We ran r2SCAN on HSE06 geometries on a nitrogen interstitial next to germanium incorporated on the gallium sublattice in wurtzite gallium(III) nitride (P6_3mc) (spin-1/2 center with charge +1 and roughly C1 symmetry) and found that its spin population summed over all Ga atoms is 0.04 electrons, its spin population summed over all Ge atoms is 0.02 electrons and its spin population summed over all N atoms is 0.93 electrons.
When In on Ga's site next to Mg on Ga's site in β-Ga2O3 (C2/m) (charge +1, spin 1, on the Ga site with 6 O at a mean 2.00 Å and the Ga site with 6 O at a mean 2.00 Å, about C1 symmetry) is calculated with DD-PBE0 on HSE06 geometries, the spin population summed over all Ga atoms is -0.03 electrons, the spin population summed over all In atoms is 0.00 electrons, the spin population summed over all Mg atoms is -0.01 electrons and the spin population summed over all O atoms is 2.04 electrons.